At the r2SCAN+rVV10 level, the etch step F(g) → F (on the site's own Sn), with the surface's Si-Si parted, and Si-F formed, and Sn-F parted (the first reaction of F• near the Sn-Si back bond of (*Si)SnF3; once the site has reacted with 2 F2; Sn in place of the reacting Si atom) on Si(100)-(2×1):F with one F on each dimer atom (1.18 nm² surface cell) (remark: this method missed its lab check on barriers; another bond may react more easily; no saddle was found; semilocal DFT tends to lower or remove radicals' barriers) shows a ΔE‡ relative to the initial state of 0.00 eV.
According to HSE06-D3(BJ)//r2SCAN+rVV10, the etch step (*O)SiF3 + CF2(g) → SiF3-CF2-*O (CF2 inserting into the Si-O back bond; once the site has reacted with 2 HF) on amorphous SiO2 with 4.1 F per nm² (at a site with one Si that starts bonded to F at 1.56, F at 1.57, F at 1.57 and O at 1.60 Å, whose 1.60 Å bond breaks, 1.45 nm² cell) (remark: r2SCAN+rVV10 missed its lab check on barriers; one patch of a glass that a learned potential made; one site of one small amorphous model; the surface is metastable, as it has a lower form) has an energy barrier from the adsorbed reactants to the transition state of 0.92 eV, an E(TS) − E(separated reactants) of 0.69 eV, an Ea,rev of 1.10 eV and an effective barrier (largest energy rise from an earlier to a later state along the pathway) of 0.92 eV.
According to r2SCAN+rVV10, the etch step (*Ge)GeH2Cl → *GeH + GeHCl(g) (GeHCl leaving) on hydrogen-terminated germanium (111) with one Ge-H bond per top-layer atom (1.25 nm² surface cell) (remark: this method missed its lab check on barriers; the products lie above the transition state; the saddle covers only part of the step) has a kinetic barrier of 1.53 eV and an overall energy barrier (largest increase from any state to a subsequent one, including desorption) of 1.82 eV.
At the RPBE//r2SCAN+rVV10 level, the etch step (*N)2(*NH)SiCl + HF(g) + H2O(g) → (*N)2(*NH)SiF + HCl(g) + H2O(g) (HF replacing Cl, with H2O as the proton's relay) on β-Si3N4(0001) (NH2: 6.0 nm⁻², NH: 6.0 nm⁻²) (1.50 nm² surface cell) (remark: r2SCAN+rVV10 missed its lab check on barriers; a higher saddle may lie on the way) shows an energy barrier from the adsorbed reactants to the transition state of 1.49 eV.